Simulation summary

orthorhombic LiCuSi [Pnma, no. 62] | r2SCAN | contrast of the reflectance between polarisations at 532 nm: 15 points
orthorhombic BaN4 [Pnma, no. 62] | r2SCAN | contrast of the reflectance between polarisations at 532 nm: 15 points
Li4SiSb3 [Im-3m] | r2SCAN | contrast of the reflectance between polarisations at 532 nm: 0 points